First-principles data

compound  symmetry  case  theory  remark  result
Ta2C  P-3m1  Cu migration by the interstitial mechanism  HSE06 on r²SCAN geometries  not checked against measurements; a hybrid on so coarse a k-mesh is unreliable in a metal  migration barrier within the (001) plane 3.41 eV
zinc-blende AlP  F-43m, No. 216  point defect H(P), uncharged, H shifted off its lattice site, akin to an interstitial next to a vacancy, 1E20 defects per cm³  PBEsol (partly with r²SCAN force constants) + T-matrix and Boltzmann transport  the same calculation in r2SCAN missed its lab check  relative lowering of the 300 K lattice thermal conductivity 62 %; defect-induced thermal resistivity at 300 K 20 m K/kW
the reaction SiF2N(CH3)2* → N(CH3)2* + SiF2* on Si-terminated CoSi2(111)  -  -  r²SCAN+rVV10//rev-vdW-DF2  not checked against measurements  reaction energy at infinite separation of the adsorbed species 0.53 eV
zinc-blende GaP  -  point defect O(P), charge 0, spin 1/2, about C3v symmetry, nucleus: P with 4 Ga at 2.36 to 2.38 Å, 8.03 Å from the atom with the most spin, mean of 6 alike  r²SCAN on HSE06 geometries  -  Voronoi spin population of the atom 0.003 electrons
OH⁻-mediated Si–O bond scission in the SiO2 model cluster Si(OH)2F-OSi(OH)3 in water  -  associative pathway, 6 additional explicit waters, etchant concentration 1 mol/L  ωB97M-V/C-PCM//B3LYP-D4  this method missed its lab check  G_rel of the reactant complex (RC) at 25 °C, with the infinitely separated reactants set to zero -42.3 kJ/mol; ΔG‡(TS1) vs. separated reactants (Si–O formation + H transfer, 25 °C) -17.9 kJ/mol; free energy of the adduct intermediate relative to the isolated reactants at 25 °C -45.7 kJ/mol; Gibbs free energy of TS2 (Si–O bond cleavage) relative to the separated reactants at 25 °C 0.5 kJ/mol; relative free energy of the product complex (PC) at 25 °C, with the sum of the isolated reactants set to zero -34.9 kJ/mol
α-Al2O3  R-3c, No. 167  point defect La(Al), Q = +2, S = 1, ~C1  r²SCAN on HSE06 geometries  -  total aluminum spin population -0.03 electrons; total lanthanum spin population 0.06 electrons; total oxygen spin population 1.97 electrons
a-SiO2 with CH3 bonded to surface Si at 4.1 groups/nm²  -  C atom (in a molecule with no bond to the surface; bonded to 3 H and Hf) of intact adsorbed Hf(MeCp)2Me(OMe), 0.69 nm⁻² coverage  r²SCAN+rVV10  one small patch, and a learned potential made the glass  smallest bond length d(C–H) 1.09 Å; maximum bond distance r_max(C–H) 1.10 Å; bonded C–Hf distance 2.25 Å; vertical distance above the highest heavy atom of the adsorbate-free surface 4.6 Å
loss of one H atom from adsorbed BH2F to the Ru(0001) surface, leaving BHF* and H*  -  -  harmonic transition-state theory on r²SCAN+rVV10//rev-vdW-DF2  the same calculation in rev-vdW-DF2 missed its lab check on barriers; a bond is so stretched that an adsorbate may be little more than its pieces; a reactant or product has no intact minimum  200 °C forward rate constant, log10(k/s⁻¹) 12.3; 300 °C forward rate constant, log10(k/s⁻¹) 12.4; 400 °C forward rate constant, log10(k/s⁻¹) 12.5
polar dissociation of an isolated VO(OH)3 molecule to VO(OH)2⁺ and OH⁻ by electron impact  -  -  ωB97M-V//ωB97X-D3(BJ)  not checked against measurements  thermochemical threshold Eth(0 K) 11.11 eV
Ru(0001)–amorphous SiO2–Ru(0001) junction with O added at an areal density of 1.1 nm⁻²  -  O atom (bonded to 1 Si at 1.61 Å and 1 Ru at 1.99 Å with an angle of 121°; 2.0 Å into the amorphous SiO2 from the electrode's outer plane) in a stack  PBEsol ΔSCF on r²SCAN geometries  atoms' shifts narrowly missed their lab check; one small model of the interface; the oxide's binding energies are probably too high  O 1s binding energy relative to the Fermi level, calibrated to one measured line 529.77 eV
LaAlO3 crystallized in a perovskite lattice  -  stress-free, space group Imma, pseudocubic axes a ≤ b ≤ c  r²SCAN+rVV10  this method missed its lab check; its symmetry isn't settled  soft phonon frequency for polarization along a 178 1/cm; polar soft-mode frequency ωSM along b 173 1/cm; soft phonon frequency for polarization along c 173 1/cm; relative contribution of the soft mode to the lattice dielectric constant along a 0.79; soft-mode fraction of the ionic dielectric tensor component ε_ion,bb 0.43; relative weight of the soft mode in the phonon part of the permittivity (E ∥ c) 0.42
3C-SiC  F-43m, No. 216  point defect Ta(Si), N_defect = 1e20 cm^-3, charge state +1, free-carrier scattering omitted  r²SCAN + T-matrix and Boltzmann transport  this method missed its lab check on dopants that give free carriers; the defect's scattering is probably a little low  average inverse phonon lifetime due to defects at 2 THz 3.6 ns⁻¹; average inverse phonon lifetime due to defects at 3 THz 58 ns⁻¹; average inverse phonon lifetime due to defects at 4 THz 890 ns⁻¹; average inverse phonon lifetime due to defects at 6 THz 120 ns⁻¹; average inverse phonon lifetime due to defects at 8 THz 86 ns⁻¹; average inverse phonon lifetime due to defects at 12 THz 72 ns⁻¹